| Formula | Symmetry | System | Method | Remark | Computed electronic band gap [eV] |
|---|---|---|---|---|---|
| K2GeF6 | P-3m1 | +1.5% uniaxial strain along [0001], other dimensions held | r²SCAN | - | 6.9 |
| cubic perovskite CaMoO3 | - | 6 GPa | r²SCAN | - | 0.0 |
| orthorhombic ZrSi3O8 | #21 | - | HSE06 | - | 6.0 |
| TaNbW2S4Se4 | P-6m2 | +1.6% biaxial strain in the (0001) plane, other dimensions held | WC | - | 0.0 |
| rhombohedral SnPbSeTe | #160 | uniaxial [0001] strain of -3.6% | HSE06 | - | 0.2 |
| cubic La2RuTiO6 | #225 | 5 GPa | LDA | doubtful: the gap is so narrow that the bands may be crossed or inverted | 0.1 |
| AlNO4 | P3221 | - | HSE06@PBE | - | 7.8 |
| tetragonal MnFeCo2 | #99 | uniaxial [100] strain of -1% | r²SCAN | - | 0.0 |